Q: What does ωB97M-V/SMD//B3LYP-D4 give for the first transition state in the aqueous cleavage of the Si-Si bond of SiH2F-SiH3 (a cluster model of silicon) by water (helped by NH3) (3 further explicit waters, etchant at 1 mol/L, associative path; at this point: Si-O forms and 2 H transfers)?
A: The Si-Si Wiberg bond order (bond to the leaving group) is 0.95, the intrinsic atomic orbital charge on the central Si is 0.91 e, the intrinsic atomic orbital charge on the leaving Si is 0.31 e and the Si-O Wiberg bond order (forming bond) is 0.39.